Computed values

We ran r2SCAN+U on the (01-12) surface of Ti2Cr2Ni2O9 [P-3c1, No. 165] and found that its specific surface energy is 1.37 J/m2.
When Zn3CdS4 [I-42m, No. 121] (temperature: 300) is calculated with Boltzmann equation in PET-MAD, on a structure that the potential relaxed and DFT didn't, the average lattice thermal conductivity at 300 K from the Boltzmann transport equation with a machine-learned potential is 13.32 W/m-K, the BTE-calculated κ_latt in the direction of easiest heat flow at 300 K (ML interatomic potential) is 13.86 W/m-K, the smallest principal value of the MLIP-based BTE lattice thermal conductivity tensor at 300 K is 12.24 W/m-K, the ratio of maximum to minimum directional lattice thermal conductivity at 300 K from the Boltzmann transport equation with a machine learning interatomic potential is 1.13, the average isotopically pure lattice thermal conductivity at 300 K (BTE, machine-learning potential) is 14.11 W/m-K and the mean frequency-normalised phonon linewidth at 300 K from MLIP-based Boltzmann transport is 1.47 %.
When ZrSBr [F-43m, No. 216] is calculated with r2SCAN, the E_form is -1.69 eV atom⁻¹.
We ran HSE06 on K3In13As10 [R3m] and found that its theoretical bandgap energy is 0.39 eV.